Q: What does PBEsol ΔSCF on r2SCAN+rVV10 geometries give for a surface In atom (bonded to 4 O, and to Cl of the adsorbate; 0.9 Å below the adsorbate-free surface's top heavy atom) beside reacted TaCl5 (split into Cl4Ta (on In and O) and Cl (on In)) on (111)-oriented bixbyite In$_{2}$O$_{3}$ with a bare surface (coverage 0.56 per nm²) (remark: its lab check passed, but had no case like this; other products may be lower)?
A: The core-level In 3d5/2 binding-energy shift (relative to the substrate's own line) is 0.44 eV.